Formula & Space group & Case & Theory & Atomic volume [Å^3/atom] \\
\hline
tetragonal Bi3 Tl5 & I4/mcm & +0.75% uniaxial strain along [100] & CHGNet 0.3.0 (machine-learned potential) & 33.8 \\